Simulation summary

Compound; Symmetry; Theory; Remark; Result
TiMoSi; No. 216; LAK; -; "density of states within about 0.2 eV of the Fermi level 0.824 states/eV per atom; mean Fermi velocity 2.060 10⁵ m/s"
MgSnPAs; No. 160; DFT (PBEsol); doubtful; density of states within about 0.2 eV of the Fermi level 0.138 states/eV per atom